Simulation summary

[r²SCAN] hexagonal FeMnSi [P-62m, hexagonal]: formation energy = -0.34 eV atom⁻¹
[PBE+D3] triclinic C6N2S2Cl8 [P-1, triclinic]: formation energy = 0.00 eV atom⁻¹
[r²SCAN] orthorhombic NiCsO2 [Cmce, orthorhombic]: formation energy = -1.26 eV atom⁻¹
[GGA-PBE] K2FeF6 [I4/mmm]: formation energy = -2.44 eV atom⁻¹
[r²SCAN] trigonal InZnON [P3m1, trigonal]: formation energy = -0.81 eV atom⁻¹
[r²SCAN] trigonal CrBiTeO6 [P312, trigonal]: formation energy = -1.59 eV atom⁻¹
[r2SCAN+U+rVV10] orthorhombic iron trichloride [Fddd, orthorhombic]: formation energy = -1.05 eV atom⁻¹ [experiment: FeCl3 (R-3): formation enthalpy -399.49 kJ/mol (298.15 K)]
[r2SCAN+rVV10] hexagonal ScCsI3 [P6_3/mmc, hexagonal]: formation energy = -1.50 eV atom⁻¹
[r²SCAN] orthorhombic Tl2Pd4Na3 [Immm, orthorhombic]: formation energy = -0.21 eV atom⁻¹
[r2SCAN+U] Zn2VO(PO4)2 [I4cm]: formation energy = -2.32 eV atom⁻¹
[r²SCAN] Ru2NbO6 [P42/mnm]: formation energy = -1.78 eV atom⁻¹
[r2SCAN+U] monoclinic AlCoCs2O4 [C2, monoclinic]: formation energy = -2.10 eV atom⁻¹
[r2SCAN+U] monoclinic Ti3Cr2Na3O10 [P2/m, monoclinic]: formation energy = -2.67 eV atom⁻¹
[r²SCAN] orthorhombic CaCoC2H [Amm2, orthorhombic]: formation energy = -0.16 eV atom⁻¹
[r2SCAN+U] orthorhombic AlMnBeO4 [Pnma, orthorhombic]: formation energy = -2.75 eV atom⁻¹
[r2SCAN+U+rVV10] monoclinic Mn2Ag3Li3Cl10 [C2/m, monoclinic]: formation energy = -1.42 eV atom⁻¹
[r2SCAN+D4] triclinic SiCH6Br2 [P-1, triclinic]: formation energy = -0.22 eV atom⁻¹
[GGA-PBE] KCuTe [I4/mmm]: formation energy = -0.48 eV atom⁻¹
[r²SCAN] orthorhombic IrO2F2 [Fdd2, orthorhombic]: formation energy = -1.12 eV atom⁻¹
[r²SCAN] double perovskite BiEuBa2O6 [C2/m, monoclinic]: formation energy = -2.47 eV atom⁻¹
[r2SCAN+rVV10] KTaSe3 [P63mc]: formation energy = -1.08 eV atom⁻¹
[r²SCAN] orthorhombic HgAg2SF2 [Cmcm, orthorhombic]: formation energy = -0.87 eV atom⁻¹
[r²SCAN] triclinic Fe3Na2O6 [P-1, triclinic]: formation energy = -1.65 eV atom⁻¹
[r²SCAN] orthorhombic NiCo2Ta2Si [Cmcm, orthorhombic]: formation energy = -0.43 eV atom⁻¹
[r²SCAN] hexagonal Sn3Pt2La3 [P-62m, hexagonal]: formation energy = -1.02 eV atom⁻¹
[GGA-PBE] rhombohedral anhydrous magnesium chloride [R-3m, rhombohedral], spin polarisation off: formation energy = -1.91 eV atom⁻¹ [experiment: MgCl2 (chlormagnesite, R-3m): formation enthalpy -641.3 kJ/mol (298.15 K)]
[r2SCAN+D4] hexagonal zinc(II) iodide [P6_3mc, hexagonal]: formation energy = -0.54 eV atom⁻¹ [experiment: ZnI2 (I41/acd): formation enthalpy -208 kJ/mol (298 K)]
[r²SCAN] tetragonal Al4Co2Fe3W [P4/nmm, tetragonal]: formation energy = -0.29 eV atom⁻¹
[r²SCAN] tetragonal Ti6Sb2H [P-4m2, tetragonal]: formation energy = -0.47 eV atom⁻¹
[r²SCAN] orthorhombic SnTi3: formation energy = -0.34 eV atom⁻¹
[GGA-PBE] monoclinic Ta2TiFeO8 [P2, monoclinic]: formation energy = -2.55 eV atom⁻¹
[r2SCANh] tetragonal YInAs2O8 [I-4m2, tetragonal]: formation energy = -2.10 eV atom⁻¹